- Al₂AsBN₂ [I-4m2, tetragonal]: LDA theoretical band gap 0.0 eV
- NiCu8Sb3 [I-4m2]: r²SCAN theoretical band gap 0.0 eV
- In₂Sb₄Te₉, atomically thin sheet: HSEsol theoretical band gap 0.4 eV
- rhodochrosite (MnCO3) [R-3c]: B3LYP theoretical band gap 5.4 eV